DFT results

[hybrid DFT (HSE06)] C on Hf's site near the interface of monoclinic HfO2(001) on amorphous SiO2, 0.4 Å into the monoclinic HfO2 from interface 2, at a site bonded to 7 O (remark: one site in one model; a metastable level; includes a wider rearrangement of the stack; involves a charge at which the stack's own anions bond to each other; this method missed its lab check; includes rebonding): vertical trap level, charge +2 to +1, above the monoclinic HfO2 valence band edge = 5.74 eV, reorganization energy in the final charge state, q = +2 → +1 = 4.60 eV, configuration-coordinate difference ΔQ between the +2 and +1 charge states = 6.4 amu^½ Å